Compound & Symmetry & Method & Mean interband ε2 from 800 to 2500 nm \\
\hline
Cr1 Fe2 Ni1 & #119 & r²SCAN & 36 \\
Ru3Ir5 & I-4m2 & r²SCAN & 52 \\
Ag1 Mg2 Pd3 & #164 & r²SCAN & 33 \\
Cu1 Tc2 Zr3 & #123 & r²SCAN & 23 \\
Y2NiRuGa4 & Amm2 & r²SCAN & 35 \\
Pt4 Sn4 Y3 & #71 & r²SCAN & 30 \\
Bi1 C2 In1 Zr4 & #187 & r²SCAN & 33 \\
LaCoC2 & Amm2 & r²SCAN & 15 \\
Al4 Ru1 Sc5 & #123 & r²SCAN & 20 \\
As1 Ga1 Sb1 Sr2 & #11 & r2SCAN+rVV10 & 4.3 \\
Ge4 La2 Ni3 Pd1 & #115 & r²SCAN & 32 \\
P2 Sn1 Te3 Y6 & #12 & r2SCAN+rVV10 & 7.5 \\
Au2 Cu2 Pt1 & #65 & r²SCAN & 25 \\
Ge4 Ir3 La2 Ti1 & #115 & r²SCAN & 29 \\
Ir2 Si2 Y3 & #63 & r²SCAN & 25 \\
Ir2 Mg2 Sr1 & #139 & r²SCAN & 29 \\
Au1 C1 Ir1 Sr2 & #123 & r²SCAN & 5.8 \\
Al2 Cu1 Ni3 Ti2 & #156 & r²SCAN & 25 \\
Au7 Cu5 Y1 & #44 & r²SCAN & 57 \\
TmRhGe & Pnma & r²SCAN & 28 \\
Mo1 Nb2 Sn1 & #131 & r²SCAN & 53 \\
Y2Pd4Au3 & C2/m & r²SCAN & 33 \\
Hf1 N1 Sc1 Zr2 & #123 & r²SCAN & 34 \\
Ge2 Sb2 Y5 & #64 & r2SCAN+rVV10 & 16 \\